r2SCAN+rVV10 predicts that U2Tc (Cmmm) has a shear elastic modulus of 48 GPa and an elastic modulus of 132 GPa.
r2SCAN+rVV10 predicts that the Ag3SnTe4(101) surface (I-42m) (remark: perhaps lowered by a distortion) has a surface formation energy of 0.4 J m-2.
r2SCAN+rVV10 predicts that TiSb3C8N8H20F24 (P1) has a theoretical bandgap of 1.6 eV.
HSEsol predicts that Tl24Zn7GeCl40 (I-4m2) has a theoretical bandgap of 3.4 eV.